Calculated properties

Calculations on WS2, doped with 10^20.65 cm⁻³ Ta, grown at 1100 °C with anion share 0.8 with our DFT code (r²SCAN) yield a log10 of the holes per cm³ of 20.65 and a supersaturation of -0.131 eV. With VASP (PBEsol with hybrid band edges), we obtain for CdTe, doped with 10^17 cm⁻³ Cu, grown at 700 °C with anion share 0.9 a log10 of the holes per cm³ of 16.62, an acceptor level of 0.143 eV, a log10 of the compensating charge per cm³ of 14.61 and a supersaturation of -0.596 eV. With our DFT code (r²SCAN), we obtain for Li-doped CuInS2 (10^18.6 cm⁻³) grown at 950 °C with an anion share of 1 and a Cu share of 1 a log10 of the holes per cm³ of 21.02, a log10 of the compensating charge per cm³ of 17.92 and a supersaturation of -1.08 eV. With HSE06 defect energies in mass action, we obtain for cadmium-doped GaSe with a dopant concentration of 10^18.1 cm⁻³, grown at 900 °C and anion share 0.94 a log10 of the holes per cm³ of 16.42, a log10 of the compensating charge per cm³ of 16.06 and a supersaturation of 0.247 eV. Calculations on sodium-doped SnSe with a dopant concentration of 10^20.42 cm⁻³, grown at 700 °C and anion share 0.7 with our DFT code (r²SCAN) yield a log10 of the holes per cm³ of 20.47, an acceptor level of 0.00104 eV, a log10 of the compensating charge per cm³ of 17.14 and a supersaturation of -0.106 eV. Calculations on sodium-doped SnS with a dopant concentration of 10^19.6 cm⁻³, grown at 500 °C and anion share 0.98 with VASP (PBEsol) yield a log10 of the holes per cm³ of 19.81, a log10 of the compensating charge per cm³ of 12.71 and a supersaturation of -0.304 eV. Calculations on Si, doped with 10^19.42 cm⁻³ Ga, grown at 1200 °C with HSE with exchange set by host (25% Si, 33% Ge) yield a log10 of the holes per cm³ of 19.42, a log10 of the compensating charge per cm³ of 12.51, a log10 of the solubility per cm³ of 20.06 and a supersaturation of -0.333 eV. With our DFT code (r²SCAN), we obtain for GaP, doped with 10^18.3 cm⁻³ Mg, grown at 900 °C with anion share 0.6 a log10 of the holes per cm³ of 18.20, an acceptor level of 0.0392 eV and a supersaturation of -0.306 eV. Calculations on arsenic-doped CdTe with a dopant concentration of 10^17.6 cm⁻³, grown at 500 °C and anion share 0.1 with our DFT code (r²SCAN) yield a log10 of the holes per cm³ of 17.50, an acceptor level of 0.0518 eV, a log10 of the solubility per cm³ of 18.96 and a supersaturation of -0.419 eV. With VASP (PBEsol with hybrid band edges), we obtain for 4H-SiC with aluminum doping of 10^20 cm⁻³ for a growth temperature of 1700 °C and an anion share of 1 a log10 of the holes per cm³ of 17.47, an acceptor level of 0.354 eV and a supersaturation of 0.227 eV. With VASP (PBEsol with hybrid band edges), we obtain for antimony-doped ZnTe with a dopant concentration of 10^17.75 cm⁻³, grown at 1000 °C and anion share 0.2 a log10 of the holes per cm³ of 17.26, a log10 of the solubility per cm³ of 18.96 and a supersaturation of -0.557 eV. Calculations on zinc-doped GaSb with a dopant concentration of 10^19.95 cm⁻³, annealed at 400 °C after growth at 700 °C, an anion share of 0.7 and a hydrogen partial pressure of 10^−1 bar with VASP (PBEsol with hybrid band edges) yield a log10 of the holes per cm³ of 19.95, a log10 of the compensating charge per cm³ of 16.93 and a supersaturation of -0.264 eV. With VASP (PBEsol), we obtain for calcium-doped GaAs with a dopant concentration of 10^19.5 cm⁻³, grown at 550 °C and anion share 0.8 a log10 of the holes per cm³ of 11.15, a log10 of the compensating charge per cm³ of 19.09 and a supersaturation of 1.24 eV. Calculations on C-doped GaAs–20% GaP (doping level 10^19.3 cm⁻³) annealed at 550 °C after growth at 1000 °C in 10^−1 bar of hydrogen at anion share 0.57 with VASP (PBEsol with hybrid band edges) yield a log10 of the holes per cm³ of 18.85, a log10 of the compensating charge per cm³ of 18.64 and a supersaturation of 1.44 eV. With VASP (PBEsol with hybrid band edges), we obtain for sulfur-doped CuI with a dopant concentration of 10^17 cm⁻³, grown at 350 °C with anion share 0.4 and a hydrogen partial pressure of 10^0 bar (remark: hydrogen from H2 or its compound with the anion, whichever gives it the lower chemical potential) a log10 of the holes per cm³ of 18.59, a log10 of the compensating charge per cm³ of 18.44, a log10 of the solubility per cm³ of 17.24 and a supersaturation of -0.0150 eV. Calculations on WSe2–MoSe2 alloy (20% MoSe2) doped with Nb to 10^19.5 cm⁻³, grown at 900 °C, anion share 0.75 and a hydrogen partial pressure of 10^−4 bar, with a post-growth anneal at 550 °C with VASP (PBEsol with hybrid band edges) yield a log10 of the holes per cm³ of 18.62, an acceptor level of 0.141 eV and a supersaturation of -0.649 eV. Calculations on zinc-doped GaAs with a dopant concentration of 10^18.5 cm⁻³, grown at 520 °C and anion share 0.5 with our DFT code (r²SCAN) yield a log10 of the holes per cm³ of 18.50 and a supersaturation of -0.601 eV. Calculations on lithium-doped ZnSe with a dopant concentration of 10^17.7 cm⁻³, grown at 650 °C and anion share 1 with VASP (PBEsol) yield a log10 of the holes per cm³ of 17.53, a log10 of the compensating charge per cm³ of 13.54 and a supersaturation of -0.714 eV. Calculations on 10^18.5 cm⁻³ Ga-doped Si–5 at.% Ge grown at a temperature of 700 °C with VASP (PBEsol) yield a log10 of the holes per cm³ of 18.42, an acceptor level of 0.0348 eV and a supersaturation of -0.259 eV. With VASP (PBEsol), we obtain for WS2:Nb (20% MoS2, [Nb] = 10^17.4 cm⁻³, growth temperature 650 °C, anion share 0.75) a log10 of the holes per cm³ of 17.12, an acceptor level of 0.107 eV and a supersaturation of -1.17 eV. With HSE06 defect energies in mass action, we obtain for 4H-SiC co-doped with Al (10^20.5 cm⁻³) and Ge (10^19.8 cm⁻³) and grown at 2200 °C with an anion share of 1 a log10 of the holes per cm³ of 19.75 and a supersaturation of 0.205 eV. Calculations on beryllium-doped GaAs with a dopant concentration of 10^18.5 cm⁻³, grown at 850 °C and anion share 0.5 with VASP (PBEsol) yield a log10 of the holes per cm³ of 18.50 and a supersaturation of -1.01 eV. Calculations on niobium-doped WSe2 with a dopant concentration of 10^20.46 cm⁻³, grown at 1100 °C and anion share 0.6 with our DFT code (r²SCAN) yield a log10 of the holes per cm³ of 20.46, an acceptor level of 0.0823 eV, a log10 of the solubility per cm³ of 21.08 and a supersaturation of -0.413 eV. Calculations on SnS:K (50% SnSe, [K] = 10^17.5 cm⁻³, growth temperature 470 °C, anion share 0.9) with HSE (33% exact exchange) defect energies in mass action yield a log10 of the holes per cm³ of 18.82, a log10 of the compensating charge per cm³ of 13.59 and a supersaturation of -0.0565 eV. Calculations on phosphorus-doped ZnTe with a dopant concentration of 10^19.42 cm⁻³, grown at 1000 °C and anion share 0.4 with our DFT code (r²SCAN) yield a log10 of the holes per cm³ of 19.42, an acceptor level of 0.0447 eV, a log10 of the compensating charge per cm³ of 13.54 and a supersaturation of -0.462 eV. Calculations on phosphorus-doped ZnTe with a dopant concentration of 10^19.42 cm⁻³, grown at 1000 °C and anion share 0.45 with HSE (33% exact exchange) defect energies in mass action yield a log10 of the holes per cm³ of 19.42 and a log10 of the compensating charge per cm³ of 16.59. With HSE (33% exact exchange) defect energies in mass action, we obtain for AlAs containing 20% InAs, grown at 900 °C at an anion share of 0.73 and doped with cadmium (10^19.15 cm⁻³) and tellurium (10^18.7 cm⁻³) a log10 of the holes per cm³ of 17.52, a log10 of the solubility per cm³ of 19.24 and a supersaturation of -0.0426 eV. Calculations on GaSe, doped with 10^17.6 cm⁻³ Zn and 10^18.7 cm⁻³ Sn, grown at 350 °C with anion share 0.75 with our DFT code (r²SCAN) (remark: an upper limit) yield a log10 of the holes per cm³ of 0.0000. With HSE (33% exact exchange) defect energies in mass action, we obtain for GaAs–AlAs alloy (40% AlAs) doped with Mg to 10^18.2 cm⁻³, grown at 500 °C, anion share 0.85 and a hydrogen partial pressure of 10^−1 bar, with a post-growth anneal at 400 °C a log10 of the holes per cm³ of 18.03, a log10 of the compensating charge per cm³ of 15.88 and a supersaturation of 0.218 eV. Calculations on GaP:Be (33% GaAs, [Be] = 10^17.5 cm⁻³, growth temperature 1000 °C, anion share 0.5) with HSE (33% exact exchange) defect energies in mass action yield a log10 of the holes per cm³ of 17.45, a log10 of the compensating charge per cm³ of 12.38, a log10 of the solubility per cm³ of 19.76 and a supersaturation of -1.10 eV. With our DFT code (r²SCAN), we obtain for 10^20.15 cm⁻³ Ga-doped germanium grown at a temperature of 900 °C a log10 of the holes per cm³ of 20.15 and a log10 of the solubility per cm³ of 20.94. With our DFT code (r²SCAN), we obtain for silicon containing 10^16.1 boron atoms per cm³ as grown in a 10^0 bar hydrogen ambient at 610 °C a log10 of the holes per cm³ of 16.10, an acceptor level of 0.0274 eV and a supersaturation of -0.524 eV.